Computed values

## amorphous SiO2 after drying, with 1.4 free OH/nm² and exposed, strained Si centers, C atom (in C2H6In; bonded to 3 H and In; one of 2 alike) of reacted InMe3 (split into C2H6In (on O) and CH3 (on Si)), coverage 0.69 per nm²
HSE06 ΔSCF on r2SCAN+rVV10 geometries results
remark: its lab check passed, but had no case like this; one small patch, and a learned potential made the glass; the surface is metastable, as it has a lower form; other products may be lower
binding energy E_b of the carbon 1s level with respect to the vacuum level of the surface without adsorbates (calibrated to one measured line): 289.73 eV